Simulation summary

- amorphous SiO2 surface with an OH density of 4.1 nm⁻², bis(N,N'-diisopropylacetamidinato)cobalt adsorbed on a full inhibitor layer of (dimethylamino)trimethylsilane (bound by SiMe3(NMe2) + H* → SiC3H9* + C2H7N; 2.8 per nm²), less one molecule per cell,, 1.45 nm² surface unit cell: transition-state theory on optB88-vdW//r2SCAN+rVV10 (remark: not checked against measurements; one patch of a glass that a learned potential made; the slab has a lower form; with estimated vibrations) log10 of the molecular desorption rate constant in s⁻¹ at 150 °C 6.8, log10 of the molecular desorption rate constant in s⁻¹ at 250 °C 9.4, log10 of the molecular desorption rate constant in s⁻¹ at 350 °C 11.0
- clean Ru(0001), reaction Ru(EtCp)2 → C14H17Ru* + H* (by C-H scission; Ru(EtCp)2 = bis(ethylcyclopentadienyl)ruthenium) at a full inhibitor layer of 1-octanethiol (bound by OctSH → C8H17S* + ½ H2; 5.7 per nm²), less one molecule per cell,, 1.57 nm² slab cell, gas phase at 10 Pa: transition-state theory on r2SCAN+rVV10 (remark: not checked against measurements; an unconfirmed saddle; assumes that the H is carried off; the reference layer relaxed to a lower form; with estimated vibrations) log10 of the site-normalised net rate (s⁻¹) at 150 °C, parallel reactions not considered -12.0, log10 of the site-normalised net rate (s⁻¹) at 250 °C, parallel reactions not considered -10.0, log10 of the site-normalised net rate (s⁻¹) at 350 °C, parallel reactions not considered -8.6
- clean W(110), tetrakis(dimethylamido)hafnium adsorbed on a full inhibitor layer of butyltrihydroxysilane (bound by Si(nBu)(OH)3 → SiC4H11O3* + ½ H2; 5.4 per nm²), less one molecule per cell,, 1.48 nm² surface unit cell: r2SCAN+rVV10 (remark: not checked against measurements; the reference layer relaxed to a lower form) E_ads of the molecule (negative = bound) -0.61 eV
- a-HfO2 surface covered with fluorine at 6.7 atoms/nm², reaction HfCl4 → HfCl3* + Cl*, 1.19 nm² surface unit cell: r2SCAN+rVV10 (remark: this method missed its lab check on barriers; a lower path may exist; an unconfirmed saddle; includes a rearrangement of the surface; one patch of a glass that a learned potential made; the saddle may be that of another motion; the slab has a lower form) transition-state energy relative to the adsorbed state 0.52 eV
- clean TiN (100) facet, reaction Ru(EtCp)2 → C14H17Ru* + H* (by C-H scission, on the surface's metal atoms; Ru(EtCp)2 = bis(ethylcyclopentadienyl)ruthenium) at a full inhibitor layer of p-toluidine (bound by toluidine → C7H8N* + ½ H2; 5.6 per nm²), less one molecule per cell,, 1.78 nm² slab cell, gas phase at 10 Pa: transition-state theory on rev-vdW-DF2//r2SCAN+rVV10 (remark: not checked against measurements; from a constrained structure, not a true saddle; the final products' energy is unknown; with estimated vibrations) log10 of the site-normalised net rate (s⁻¹) at 150 °C, parallel reactions not considered -43.6, log10 of the site-normalised net rate (s⁻¹) at 250 °C, parallel reactions not considered -35.4, log10 of the site-normalised net rate (s⁻¹) at 350 °C, parallel reactions not considered -29.9
- bare Cu(100), reaction Ru(EtCp)2 → C14H17Ru* + H* (by C-H scission; Ru(EtCp)2 = bis(ethylcyclopentadienyl)ruthenium), 1.01 nm² cell: r2SCAN+rVV10 (remark: this method missed its lab check on barriers; crowded by its periodic images) transition-state energy relative to the adsorbed state 1.08 eV
- amorphous MoO3, OH coverage 4.1 nm⁻² (native MoOx model), reaction O-H* + MoCl5 → O-MoCl4* + HCl at a full inhibitor layer of bis(dimethylamino)dimethylsilane (bound by SiMe2(NMe2)2 + H* → SiC4H12N* + C2H7N; 2.0 per nm²), less one molecule per cell,, 1.46 nm² slab cell, gas phase at 10 Pa: transition-state theory on optB88-vdW//r2SCAN+rVV10 (remark: not checked against measurements; from a constrained structure, not a true saddle; one patch of a glass that a learned potential made; the reference layer relaxed to a lower form; the top may be a constrained point on the way into the layer; with estimated vibrations) log10 of the site-normalised net rate (s⁻¹) at 250 °C, parallel reactions not considered 4.1, log10 of the site-normalised net rate (s⁻¹) at 400 °C, parallel reactions not considered 4.1, log10 of the site-normalised net rate (s⁻¹) at 550 °C, parallel reactions not considered 4.0
- amorphous Si3N4 film surface with NH2 and NH site densities of 4.3 and 4.3 nm⁻², respectively, tetrakis(dimethylamido)hafnium adsorbed on a full inhibitor layer of benzoic acid (bound by PhCOOH + NH2* → C7H5O2* + NH3; 4.3 per nm²), less one molecule per cell,, 1.16 nm² slab cell, gas phase at 10 Pa: transition-state theory on optB88-vdW//r2SCAN+rVV10 (remark: not checked against measurements; one patch of a glass that a learned potential made; the slab has a lower form; with estimated vibrations) log10 of the equilibrium fractional coverage of the molecular (non-dissociated) precursor state at 250 °C, ignoring its reactions -6.4
- clean Mo(110), reaction C8H18O3P* + H2 → OctPO3H2 + H* at a full inhibitor layer of octylphosphonic acid (bound by OctPO3H2 → PC8H18O3* + ½ H2; 5.9 per nm²), 1.54 nm² slab cell, gas phase at 10 Pa: transition-state theory on rev-vdW-DF2//r2SCAN+rVV10 (remark: r2SCAN+rVV10 missed its lab check on layers' densities and losses; other bonds change too; the loss may only thin the layer) log10 of the site-normalised net rate (s⁻¹) at 150 °C, parallel reactions not considered -12.0, log10 of the site-normalised net rate (s⁻¹) at 250 °C, parallel reactions not considered -9.2, log10 of the site-normalised net rate (s⁻¹) at 350 °C, parallel reactions not considered -7.2, log10 of the site-normalised net rate (s⁻¹) at 450 °C, parallel reactions not considered -5.8